Simulation summary

Compound  System  Method  Remark  ΔE vs. the polar structure [meV per 4-atom cell]
SnS-type GeS monolayer  at +4% strain along the zigzag axis with the other axis held, in a form with no polar shift, on the polar form's lattice  HSE06 on r2SCAN+rVV10 geometries  not checked against measurements  765.89